BaCaZnIn in F-43m / SCAN+rVV10 (remark: doubtful: it includes the strain energy of another functional's geometry) / heat of formation: -0.37 eV atom⁻¹
As4O2SeS3 in P1 / HSE06+D3(BJ) / bulk modulus B: 21 GPa
GaAl3N4 (gallium aluminum nitride) in R3m / r²SCAN+D3(BJ) (remark: without LO-TO splitting) / highest-frequency Γ mode without LO–TO splitting: 851 cm^-1
LuSbSe in I4/mmm / optB88-vdW / calculated bandgap energy: 0.00 eV